{"formula": "CuNi2O4", "sg": "Fd-3m, #227", "xc": "r²SCAN+DMFT at 600 K with no U on the anions", "weight of the conductivity under 0.5 eV by DMFT, as a share of the bands' [%]": 76, "daylight transmittance of a metal's 10 nm film by DMFT [%]": 35, "solar absorptance of a flat surface by DMFT [%]": 62, "absorption coefficient at 5000 nm by DMFT [per μm]": 25.5, "reflectance at 5000 nm by DMFT [%]": 86, "paramagnet's gap in DMFT's optics [eV]": 0.0}
{"formula": "Nd3Ni2B2N3", "sg": "I4/mmm, #139", "xc": "r²SCAN+DMFT at 600 K with no U on the anions", "remark": "4f levels left out", "weight of the conductivity under 0.5 eV by DMFT, as a share of the bands' [%]": 101, "daylight transmittance of a metal's 10 nm film by DMFT [%]": 55, "solar absorptance of a flat surface by DMFT [%]": 51, "absorption coefficient at 5000 nm by DMFT [per μm]": 39.0, "reflectance at 5000 nm by DMFT [%]": 91, "paramagnet's gap in DMFT's optics [eV]": 0.0}
{"formula": "Co2AlRh3S8", "sg": "R3m, #160", "xc": "r²SCAN+DMFT at 600 K with no U on the anions", "weight of the conductivity under 0.5 eV by DMFT, as a share of the bands' [%]": 28, "daylight transmittance of a metal's 10 nm film by DMFT [%]": 33, "solar absorptance of a metal's flat surface by DMFT [%]": 60, "absorption coefficient at 633 nm by DMFT [per μm]": 33.2, "reflectance at 633 nm by DMFT [%]": 40, "gap of the paramagnet in DMFT's optics [eV]": 0.0}